First-principles data

Within r²SCAN+rVV10, a Cl atom (in Cl3W; bonded to W, and to Si of the surface; one of 2 alike) of reacted WCl5 (split into Cl3W (on Si) and 2 × Cl (on Si)) on bare Si(100) in the p(2×2) buckled-dimer reconstruction (adsorption density 0.85 nm⁻²) (remark: other products may be lower) is found to have a d_Cl-W of 2.47 Å, a Cl–Si(surf) bond length of 2.22 Å and a height h above the top non-H atom of the adsorbate-free slab of 1.5 Å.
Within PBEsol on HSE06 geometries, Al on Hf's site next to F on O's site in HfO2 (space group Pca21) (charge +1, spin 1/2, on the O site with 3 Hf at a mean 2.10 Å, about C1 symmetry, nucleus: F with 2 Hf at 2.10 to 2.24 Å and 1 Al at 2.32 Å, part of the defect, 2.92 Å from the atom with the most spin) (remark: a lower, rearranged state exists; the electron may be partly the host's own; in a test radical the isotropic part was over 25% off the all-electron value) is found to have a ¹⁹F isotropic hfc constant of -5.48 MHz and an axial component b of the fluorine-19 hyperfine interaction (A∥ = a_iso + 2b) of 2.04 MHz.
Within rev-vdW-DF2, the reaction Hf(CH3O)(MeCp)2(CH3)* → Hf(CH3O)(MeCp)(CH3)* + (MeCp)* on Hf/N-terminated HfN(100) (remark: this method missed its lab check; only an estimate, as no saddle converged) is found to have an activation energy from the adsorbed reactant of 0.37 eV and a transition-state energy referenced to the vapor-phase reactant of -1.89 eV.
A Si atom (bonded to 3 C and Cl) of intact adsorbed SiMe3Cl on bare 4H-SiC(11-20) (coverage 0.93 per nm²) was studied in r²SCAN ΔSCF on r²SCAN+rVV10 geometries (remark: its lab check passed, but had no case like this; at best metastable, as a reacted form is lower; less sure, as electrons probably drifted into a level that the hole pulls down), where its Si 2p3/2 binding energy (referenced to the vacuum level of the adsorbate-free surface, calibrated to one measured line) equals 107.16 eV, its Si 2p3/2 chemical shift referenced to the substrate's own Si 2p3/2 line equals 1.62 eV and its Si 2p3/2 final-state shift vs. the substrate line equals 0.92 eV.
Within HSE06, monoclinic (P21/c) HfO2 with Sc on 6.25% of the cation sites and P on 6.25% of the cation sites (stress-free, one quasi-random Hf28Sc2P2O64 cell) (remark: not checked against measurements) is found to have a calculated bandgap (counting any defect levels) of 5.62 eV.
the CH3O adsorbate on Mo(110) precovered with acetylacetonate (acac) at an areal density of 2.3 nm⁻² (1.75 nm² cell, acac: acetylacetonate) was studied in r²SCAN+rVV10//rev-vdW-DF2 (remark: the same calculation in rev-vdW-DF2 missed its lab check on clean surfaces; the layer has a lower arrangement that the search missed), where its energy of formation from CH4(g), H2O(g) and H2(g) equals -0.47 eV.
orthorhombic (oIII, Pca2_1) Hf0.5Zr0.5O2 with 3.12% of its oxygen sites left vacant without charge compensation ((111) film, +2% biaxial strain, Hf16Zr16O62 SQS cell, homogeneous polarization switching via the tetragonal phase) was studied in LDA (remark: the same calculation in r2SCAN+rVV10 missed its lab check; the tetragonal structure is distorted; real films switch at far lower fields), where its intrinsic coercive field from the maximum slope of the switching path, forward equals 14.4 MV/cm and its Ec,int from the path's maximum slope, backward direction equals 15.1 MV/cm.
Within DD-r²SCAN, interstitial O (O_{i}) in aluminium nitride (net spin moment: 0 μB for charge 0, 1 μB for charge -1) (remark: one charge is never the lowest (negative U); such values missed their lab check) is found to have a vertical photoionization energy for electron emission from charge state -1 of 5.15 eV and a vertical emission energy for radiative capture of a hole by the defect in charge state -1 of 1.50 eV.
F⁻(aq) with NH4⁺(aq) cleaving the Si-Si bond of SiHF-Si on an edge of a ten-atom silicon cluster capped with H modelling a (100) surface (3 more waters included explicitly, 1 mol dm⁻³ etchant with its components already associated, proceeds associatively) was studied in ωB97M-V/C-PCM//B3LYP-D4 (remark: this method missed its lab check; the change with temperature is unreliable; B3LYP-D4 and ωB97M-V disagree, so the saddle may be misplaced), where its log10 of the Eyring rate constant per bond (s⁻¹) at 80 °C and 1 M preassociated etchant equals 3.1.
Within HSE06 on r²SCAN geometries, an O atom (bonded to 4 In; 3.02 Å from the defect) at interstitial H (charge -1; as a hydroxyl; nearest metals In at 2.6 Å, In at 2.6 Å, In at 2.7 Å, In at 2.8 Å and In at 3.1 Å) in amorphous In-Ga-Zn-O (In:Ga:Zn = 10:1:1) (remark: such values missed their lab check; a learned potential made the glass; it may ionize in a larger cell; metals trap two of the electrons, and in HSE06 such forms are almost never as stable as charge +1; the sign means little, as η is near 1) is found to have a C_Q(¹⁷O) of 1.90 MHz.
peroxyacetic acid oxidation of the Ge-Ge bond in GeH(SiH3)2-GeH3, a cluster model of SiGe, in water (oxidation in a single elementary step, 1 molar etchant, 3 more waters included explicitly) was studied in LC-ωPBE-D3(BJ)/SMD//B3LYP-D4 (remark: this method missed its lab check; B3LYP-D4 and ωB97M-V disagree, so the saddle may be misplaced; ωB97M-V's barriers for Ge and SiGe are far above those from measured etch rates), where its log10 of the pseudo-first-order Eyring rate constant per bond in s⁻¹ at 25 °C and 1 mol/L etchant equals -18.5.
Within r²SCAN+rVV10, WF6 adsorbed on fluorinated α-Al2O3(1-102), with 8.2 terminal F and 8.2 bridging F per nm² (coverage 0.82 per nm², intact) (remark: the surface is metastable, as it has a lower form; a bond of the surface opens) is found to have a shortest bond from adsorbate F to surface Al of 1.82 Å and a largest change in W–F bond distance upon adsorption of 0.160 Å.
Within rev-vdW-DF2, NO adsorbed on the (0001) surface of Ru precovered with 3.1 Me-amd per nm² (1.59 nm² cell, Me-amd: N,N'-dimethylacetamidinate) (remark: this method missed its lab check on clean surfaces; the layer rearranges into a higher form than its reference, and a lower one may exist) is found to have an energy of adsorption (negative = exothermic) of -3.09 eV.
Interstitial H in wurtzite BeO (space group P63mc) (net spin 0 μB at charge +1 and 1 μB at charge 0, in a metastable form at charge +1) was studied in HSE06 (remark: one charge is never the lowest (negative U); from an extrapolated curve; such values missed their lab check), where its Franck–Condon energy EFC in final charge state 0, from the ground-state geometry of initial charge state +1 equals 4.11 eV.
Within PBEsol, the band of the bend of OH bonded to Si (mixed with the Si-O stretch of OH bonded to Si; the higher in wavenumber of 2 such; 2 modes per cell) at the reacting site after the step Zn-O-H* + HfCl4 → Zn-O-HfCl3* + HCl (earlier: ZnMe2 binds at O-H and loses Me as CH4, then H2O replaces the grafted group's Me with OH, releasing CH4) on (101) surface of α-cristobalite SiO2 with 4.9 Q³ silanols/nm² (in-plane cell area of 1.6 nm²) (remark: not checked against measurements; the product may have lower forms; rough, from few k-points) is found to have an infrared band strength per cell, summed over the two in-plane axes of 520 km/mol.
Within r²SCAN with half a core hole, an O atom (neighbours Ga at 1.82 Å (which has 4 O), Ga at 1.84 Å (4 O), Zn at 1.97 Å (3 O); 2.66 Å from the defect) at an O vacancy (charge 0; the missing O was bonded to 2 Ga and 2 Zn; nearest metals Ga at 1.2 Å, Zn at 1.8 Å, Zn at 1.9 Å, Ga at 2.6 Å and Ga at 2.9 Å) in amorphous InGaZnO4 with a low mass density of 5.53 g cm⁻³ (broadening = 1 eV, energy calibrated to expt. ZnO peak) (remark: such values missed their lab check; a learned potential made the glass) is found to have an O K-edge XANES onset energy at σ = 0.25 Mb of 532.71 eV, a centroid energy of the O K-edge absorption spectrum between 528 and 548 eV of 539.20 eV, a X-ray absorption peak energy Ep (O K edge, 1st of 2 peaks) of 534.5 eV and an energy of the 2nd of 2 peaks in the O K-edge XANES of 537.5 eV.
Within r²SCAN ΔSCF on r²SCAN+rVV10 geometries, a C atom (in C2H5; bonded to 3 H and C) of reacted GaEt3 (split into C4H10Ga (on O) and C2H5CuO (with CuO from the slab, with no bond to the surface)) on Cu2O(111) (clean surface) (adsorption density 0.81 nm⁻²) (remark: not checked against measurements; another termination may be more stable; the surface is metastable, as it has a lower form; includes a rearrangement of the slab; other products may be lower) is found to have a C 1s XPS chemical shift vs. C bonded to 3 H and one C in gaseous TEGa of -0.72 eV, an initial-state part of the C 1s shift (relative to C bonded to 3 H and C in gaseous GaEt3) of 0.81 eV and a final-state C 1s core-level shift contribution relative to the C bonded to 3 H and C in free GaEt3 molecules of -1.53 eV.
Within r²SCAN+rVV10, a Cl atom (bonded to Ta, and to Ge of the surface) of intact adsorbed TaCl5 on bare Ge(100) in the p(2×2) buckled-dimer reconstruction (adsorption density 0.78 nm⁻²) is found to have a d_Cl-Ta of 2.67 Å, a Cl–Ge(surf) bond length of 2.37 Å and a height h above the top non-H atom of the adsorbate-free slab of 1.7 Å.
Within PBEsol ΔSCF on r²SCAN+rVV10 geometries, a surface Co atom (bonded to 9 Co, and to C of the adsorbate; 0.1 Å above the adsorbate-free surface's top heavy atom; one of 3 alike) beside the adsorbed product of the step Mo(CO)6 → Mo(CO)5* + CO* on Co(0001) (clean surface) (adsorption density 1.19 nm⁻²) (remark: its lab check passed, but had no case like this; its calibration, in a metal, may not carry over; the product may have lower forms; about the mean of a spin-split line) is found to have a Co 2p3/2 BE (vs. EF, one-point calibration to experiment) of 778.19 eV.
A Si dangling bond (backed by three Si, a centre of the Pb family) near the interface of HfO2/SiO2 on a Si(110) substrate (0.8 Å into the Si from interface 4, the lower (110) face of Si against SiO2, total charge 0, reaction: Si• + H2 → Si-H + H) was studied in HSE06 + transition-state theory with a kT/h prefactor (remark: one path at one site in one model; the released atom ends up bonded, not free; this method missed its lab check), where its log10 kf (kf in s⁻¹, ZPE-corrected) at 125 °C equals 6.5, its log10 kf (kf in s⁻¹, ZPE-corrected) at 400 °C equals 9.3, its log10 of the backward rate constant in s⁻¹, including ZPE correction, at 125 °C equals 6.8 and its log10 of the backward rate constant in s⁻¹, including ZPE correction, at 400 °C equals 9.6.
The reaction C-C + HBr → C-Br + H-C of one molecule with one C-C bond in amorphous hydrogenated carbon (a-C:H) containing 36 at.% hydrogen (C96H54 model) (at one 1.58 Å bond picked for a low transition state, with the attacked C bonded to 1 H and 2 C, and the leaving C to 4 C at angles of 91°, 113° and 133° to the bond) was studied in rev-vdW-DF2 on r²SCAN+rVV10 geometries (remark: not checked against measurements; the glass is a bond-switching model), where its initial-state energy (molecule next to the bond) referenced to the free gas and the bare glass equals -0.50 eV.
A C atom (bonded to 3 H and C) of intact adsorbed HexSH on hydroxylated anatase TiO2(001) surface (4.7 terminal OH/nm²) (adsorption density 0.78 nm⁻²) was studied in PBEsol ΔSCF on r²SCAN+rVV10 geometries (remark: its lab check passed, but had no case like this; the real surface's full reconstruction is left out), where its C 1s binding energy (referenced to the vacuum level of the adsorbate-free surface, calibrated to one measured line) equals 289.76 eV.
V_O near the HfO2/GaN(0001) interface (1.9 Å from the N-face GaN (000-1) interface (interface 2) into the amorphous HfO2, bonded to 2 Hf) was studied in HSE06 (remark: one site in one model; one charge is only metastable; this method missed its lab check), where its defect level above the GaN VBM for a change of charge from -1 to 0 with atoms frozen in the initial-state geometry equals 2.74 eV, its lattice relaxation energy following the vertical -1 → 0 transition equals 0.72 eV and its mass-weighted distortion ΔQ (0/-1) equals 5.6 amu^½ Å.
α-PbO2-type TiO2 with 1 S for O in 16 formula units (stress-free, space group P1) was studied in r²SCAN+rVV10 (remark: not checked against measurements; the α-PbO2-type cell's phonons weren't tested), where its smallest lattice constant equals 4.596 Å, its intermediate unit-cell length equals 4.904 Å, its largest lattice constant equals 5.532 Å, its unit-cell volume per formula unit (V/Z) equals 31.15 Å3 and its largest deviation of an atom from its ideal position equals 0.39 Å.